Ca2Nb2O7 [P-1]
functional: r2SCAN
theoretical density: 3.86 g cm⁻³
decomposition energy ΔEd (compound minus competing phases): 62 meV/atom
cohesive energy per atom: 6.49 eV/atom
experiment: Ca2Nb2O7 (phase not stated): density 4.39 g/cm³